Computed values

Crystal, Case, Functional, Remark, Result
"(Mg, Ge)-codoped w-AlN with Mg on 25% and Ge on 25% of cation sites", "zero external stress, random alloy modelled by one Al24Mg12Ge12N48 SQS", LDA, -, "static k value perpendicular to the c-axis at fixed strain 8.86; static dielectric constant parallel to c at constant strain, ε∥^S 10.05"
a-InGaZnO4, "O atom (neighbours Zn at 1.96 Å (which has 4 O), Zn at 2.03 Å (4 O), In at 2.19 Å (6 O), In at 2.23 Å (6 O); 2.58 Å from the defect) at an O vacancy (charge +2; the missing O was bonded to 1 Ga and 2 Zn; nearest metals Zn at 2.2 Å, Ga at 2.5 Å, Zn at 2.8 Å, Ga at 3.1 Å and Ga at 3.5 Å)", r2SCAN with half a core hole, such values missed their lab check; a learned potential made the glass, change in oxygen K-edge X-ray absorption onset energy from that of the same atom without the defect 0.28 eV; defect-induced shift of the same atom's O K-edge absorption centroid -0.31 eV
the aqueous cleavage of the Hf-O bond of Hf(OH)3-OHf(OH)3 (a cluster model of HfO2) by F⁻, "3 further explicit waters, etchant at 1 mol/L, a path on which the metal first binds the new group", r2SCAN-D4/SMD//B3LYP-D4, "this method missed its lab check; the metal has fewer neighbors than in many solids, so may react far more easily than its film; the metal may hold too few waters; ωB97M-V's barriers on metals are below measured ones; forms with a further bridge, which can be much lower, were left out", "Gibbs free energy barrier at 25 °C (largest rise from the reactants or any preceding minimum) 45.6 kJ mol⁻¹; log₁₀(k_TST/s⁻¹) per bond (25 °C, [etchant] = 1 M) 4.8"
Br-passivated Si(111), "reaction H2(g) + Br* → H* + HBr(g) (exchange with a surface group; the two bonds swap partners) at a surface Si atom, 1.15 nm² supercell", rev-vdW-DF2//r2SCAN+rVV10, not checked against measurements; a higher saddle may lie on the way, "Ea from the adsorbed state 1.27 eV; ΔE‡ measured from the infinitely separated reactants 2.14 eV; barrier for the back reaction of the adsorbed products 1.66 eV; maximum uphill energy along the full pathway through desorption, from any state to any later one 2.14 eV"
bare Cu2O(111), "ligand transfer O* + SF4 → O-SF3* + F*, which hands F to a top Cu atom (originally bonded to 1 O), 1.24 nm² cell", RPBE//r2SCAN+rVV10, not checked against measurements; a barrierless path may exist; its electronic state is in doubt; much of the barrier may be the way back from a partly reacted state; other bonds change too, reverse barrier 2.02 eV
first intermediate in the aqueous cleavage of the Si-O bond of Si(OSiH3)2(OCH3)-OSiH3 (a cluster model of SiO2) by HF with H3O⁺, "3 further explicit waters, etchant at 1 mol/L, its parts already together, associative path; at this point: adduct", B3LYP-D4/C-PCM, -, Si–O(leaving group) distance 1.663 Å; d(Si–F) of the new bond 1.713 Å; angle of the new bond relative to the bond to the leaving group 93 °
gaseous GeH2(OH2), name: aquadihydridogermanium, binary-encounter-Bethe (BEB) theory on Hartree-Fock orbitals with an ωB97M-V threshold, not checked against measurements, "electron-impact ionization rate constant (Maxwellian EEDF, Te = 2 eV) 6.1e-16 m³/s; electron-impact ionization rate constant (Maxwellian EEDF, Te = 3 eV) 3.5e-15 m³/s; electron-impact ionization rate constant (Maxwellian EEDF, Te = 5 eV) 1.7e-14 m³/s; electron-impact ionization rate constant (Maxwellian EEDF, Te = 10 eV) 6.7e-14 m³/s"
amorphous In-Ga-Zn oxide (In:Ga:Zn = 3:1:1), "In atom (neighbours O at 2.12, 2.13, 2.14, 2.17, 2.28 and 2.32 Å; nearest metal In at 3.05 Å; 2.68 Å from the defect) at interstitial H (charge +1; as a hydroxyl; nearest metals In at 2.6 Å, Zn at 2.7 Å, In at 2.7 Å, Ga at 2.7 Å and In at 2.8 Å)", r²SCAN, "such values missed their lab check, which had only other elements; a learned potential made the glass", C_Q(¹¹⁵In) 243 MHz; EFG asymmetry parameter η 0.38
dissociation of adsorbed RuCl3 into adsorbed RuCl2 and adsorbed Cl on the Ru/Si-terminated (110) surface of CsCl-type RuSi, -, harmonic transition-state theory on optB88-vdW//rev-vdW-DF2, the same calculation in rev-vdW-DF2 missed its lab check on barriers; the saddle has no imaginary mode on a rigid slab, log10 kf(200 °C) in s⁻¹ 9.5; log10 kf(300 °C) in s⁻¹ 10.1; log10 kf(400 °C) in s⁻¹ 10.6; log10 of the backward rate constant in site⁻¹ s⁻¹ at 300 °C and unit coverages 8.2
TiCl(OH)⁻ formation by electron attachment to gas-phase TiCl2(OH) with loss of a neutral chlorine atom, -, ωB97M-V//ωB97X-D3(BJ), not checked against measurements, thermochemical onset at 0 K 3.73 eV
amorphous oxide with a metal composition of In:Ga:Zn = 1:2:1, "O atom (bonded to 3 In and 1 Ga; 2.85 Å from the defect) at an O vacancy (charge +2; the missing O was bonded to 1 In, 2 Ga and 1 Zn; nearest metals Ga at 2.4 Å, Zn at 2.5 Å, In at 2.5 Å, Ga at 2.8 Å and Ga at 3.6 Å)", LAK on r2SCAN geometries, such values missed their lab check; a learned potential made the glass, ¹⁷O NMR quadrupolar coupling parameter C_Q -2.75 MHz
atomically adsorbed hydrogen on bare α-Al2O3(0001), θ = 0.73 nm⁻², r2SCAN+rVV10, not checked against measurements, E_ads (negative for stable adsorption) -1.20 eV; adsorption energy with respect to 1/2 H2(g) 1.13 eV